amorphous InGaZnO4, 96 O atoms, defect-free, quenched sample 5 / LAK on r2SCAN geometries (remark: such values missed their lab check; a learned potential made the glass) / overall mean magnitude of the ¹⁷O NMR quadrupolar coupling C_Q 3.32 MHz / average absolute ¹⁷O NQCC (C_Q) across the 43 sites bonded to 3 metal cations 4.41 MHz / average absolute ¹⁷O NQCC (C_Q) across the 53 sites bonded to 4 metal cations 2.43 MHz